Simulation summary

[DFT (r2SCAN)] amorphous InGaZnO4, O atom (bonded to 1 In, 1 Ga and 2 Zn; 3.60 Å from the defect) at an O vacancy (charge +2; the missing O was bonded to 1 Ga and 3 Zn; nearest metals Zn at 2.1 Å, Zn at 2.1 Å, Ga at 2.1 Å, Zn at 2.3 Å and Ga at 3.1 Å) (remark: such values missed their lab check; a learned potential made the glass): ¹⁷O quadrupole coupling constant (C_Q) = 2.99 MHz, electric field gradient asymmetry parameter = 0.40
[LAK on r²SCAN geometries] amorphous Ga-Zn oxide (Ga:Zn = 1:2), O atom (bonded to 1 Ga and 2 Zn at 1.82 to 1.98 Å), defect-free, quenched sample 2 (remark: such values missed their lab check; a learned potential made the glass): ¹⁷O quadrupole coupling constant (C_Q) = 4.26 MHz
[HSE06 on r²SCAN geometries] amorphous mixed oxide of indium, gallium and zinc in the atomic proportions 3:1:2, O atom (bonded to 1 In and 2 Ga at 1.82 to 2.27 Å), defect-free, quenched sample 4 (remark: such values missed their lab check; a learned potential made the glass): ¹⁷O quadrupole coupling constant (C_Q) = 4.93 MHz
[DFT (r2SCAN)] amorphous indium gallium oxide with an atomic In:Ga ratio of 3:1, O atom (bonded to 4 In at 2.10 to 2.21 Å), defect-free, quenched sample 2 (remark: such values missed their lab check; a learned potential made the glass): ¹⁷O quadrupole coupling constant (C_Q) = 1.48 MHz, electric field gradient asymmetry parameter = 0.32
[DFT (r2SCAN)] amorphous mixed oxide of indium, gallium and zinc in the atomic proportions 1:3:2, O atom (bonded to 2 Ga and 1 Zn; 2.87 Å from the defect) at an O vacancy holding two H (charge +2; as one H on metal and a hydroxyl; the missing O was bonded to 1 In, 1 Ga and 2 Zn; nearest metals Ga at 1.7 Å, Zn at 2.1 Å, Zn at 2.3 Å, In at 2.8 Å and Ga at 3.5 Å) (remark: such values missed their lab check; a learned potential made the glass): ¹⁷O quadrupole coupling constant (C_Q) = 4.08 MHz, electric field gradient asymmetry parameter = 0.22
[DFT (r2SCAN)] amorphous mixed oxide of indium, gallium and zinc in the atomic proportions 4:1:1, O atom (bonded to 3 In and 1 Ga; 3.58 Å from the defect) at an O vacancy (charge 0; the missing O was bonded to 4 In; nearest metals In at 1.6 Å, In at 2.0 Å, In at 2.2 Å, In at 2.6 Å and Ga at 3.7 Å) (remark: such values missed their lab check; a learned potential made the glass; it may ionize in a larger cell): ¹⁷O quadrupole coupling constant (C_Q) = 2.78 MHz, electric field gradient asymmetry parameter = 0.46
[r²SCAN with semicore states] amorphous In-Ga oxide (In:Ga = 1:1), O atom (bonded to 1 In and 2 Ga at 1.81 to 2.14 Å), defect-free, quenched sample 1 (remark: such values missed their lab check; a learned potential made the glass): ¹⁷O quadrupole coupling constant (C_Q) = 4.30 MHz